| Compound | Case | Theory | Remark | Shortest bond from adsorbate Ir to surface Ir [angstrom] | Shortest interfacial C–Ir bond, adsorbate C to surface Ir [angstrom] | Length of the longest Ir-C bond within the adsorbed species [angstrom] | Length of the longest C-O bond within the adsorbed species [angstrom] | Length of the longest Ir-O bond within the adsorbed species [angstrom] | d_max(C-C) within the adsorbate [angstrom] |
|---|---|---|---|---|---|---|---|---|---|
| Ir(hfac)(CO)2 adsorbed on Ir(111) precovered with 5.6 NH per nm² | 1.61 nm² cell, hfac: hexafluoroacetylacetonate | rev-vdW-DF2 | the layer rearranges into a lower form than its reference; the layer has a lower arrangement that the search missed; the search may have missed a lower arrangement of the layer | 2.63 | 1.95 | 2.03 | 1.27 | 2.11 | 1.54 |